Calculated properties

PBEsol gives Zn2MgS3 [C222] an energy relative to the I-4m2 ordering of 0.907 meV per atom.

LDA gives CaCoNiSi2 [P42/mmc] (remark: doubtful: it includes the strain energy of another functional's geometry) an energy relative to the I-4m2 ordering of -2.055 meV per atom.

OFR2 predicts that CaFeNiSi2 [F222] (remark: doubtful: it includes the strain energy of another functional's geometry) has an energy relative to the I-4m2 ordering of -2.177 meV per atom.

BLYP predicts that RbNaCdTe2 [P2/m] (remark: doubtful: it includes the strain energy of another functional's geometry) has an energy relative to the I-4m2 ordering of -1.569 meV per atom.

HSE06 gives PtPdLaGe2 [C2] (remark: doubtful: it includes the strain energy of another functional's geometry) an energy relative to the I-4m2 ordering of 0.642 meV per atom.

LDA predicts that Pb4SSe2Te [Cccm] has an energy relative to the I-4m2 ordering of -10.63 meV per atom.

TM gives Al2Ga2InP5 [C222] (remark: doubtful: it includes the strain energy of another functional's geometry) an energy relative to the I-4m2 ordering of -4.469 meV per atom.

PET-MAD-S 1.6 (machine-learned potential) gives CdLiCsSe2 [P2/c] an energy relative to the I-4m2 ordering of 9.087 meV per atom.

r2SCAN gives Sc4SiPS2 [Fmmm] (remark: doubtful: it includes the strain energy of another functional's geometry) an energy relative to the I-4m2 ordering of 14.04 meV per atom.

optB88-vdW predicts that Zn2Cd2MgO5 [C222] (remark: doubtful: it includes the strain energy of another functional's geometry) has an energy relative to the I-4m2 ordering of -3.627 meV per atom.

GAM gives CrHfCN [Fdd2] (remark: doubtful: it includes the strain energy of another functional's geometry) an energy relative to the I-4m2 ordering of -11.92 meV per atom.

PET-OMAD-S+D3(BJ) (machine-learned potential) gives Ga2In2BAs5 [Imm2] (60% unlike-species pairs, Imm2 ordering) an energy relative to the I-4m2 ordering of -3.273 meV per atom.

PET-OMat-S (machine-learned potential) gives ZnMgSrSi2 [P4_2/mmc] an energy relative to the I-4m2 ordering of 2.261 meV per atom.

PET-OMAD-S (machine-learned potential) gives GeSc2S4 [Fmmm] an energy relative to the I-4m2 ordering of 31.25 meV per atom.

optB88-vdW predicts that ZnAu2MgBa [C2] (remark: doubtful: it includes the strain energy of another functional's geometry) has an energy relative to the I-4m2 ordering of 11.32 meV per atom.

optPBE-vdW predicts that CoIrCaSi2 [F222] (F222 ordered phase) (remark: doubtful: it includes the strain energy of another functional's geometry) has an energy relative to the I-4m2 ordering of 0.365 meV per atom.